DFT results

RhOF (P63mc) was studied in optB86b-vdW, where its calculated bandgap equals 1.0 eV.